Computed values

Formula; Case; Theory; Remark; Static dielectric constant ε0 in the a direction; Static dielectric constant along b; Static permittivity parallel to the c axis
Ruddlesden-Popper phase Ba5Ti4O13; stress-free, space group Fmm2, the ideal Ruddlesden-Popper cell's axes a ≤ b, single domain at 0 K and fixed strain; DFT-LDA; "the same calculation in r2SCAN+rVV10 missed its lab check; functionals disagree over twofold along one direction; the cell is polar, so this may be a frozen ferroelectric's response"; 105; 105; 47.9
rutile TiO2 with 1 Zn substituting for Ti and 1 Zn interstitial per 8 formula units; lowest arrangement found, stress-free, space group P1, the ideal rutile cell's axes a ≤ b, single domain at 0 K and fixed strain; r²SCAN+rVV10 with its own Born charges and ε∞; "this method missed its lab check; functionals give different forms of the rutile cell; a very soft mode makes the permittivity uncertain along one axis; functionals disagree over twofold along one direction; functionals disagree on whether it's polar; the cell is polar, so this may be a frozen ferroelectric's response; undoped rutile TiO2 comes out much too soft"; 149; 103; 115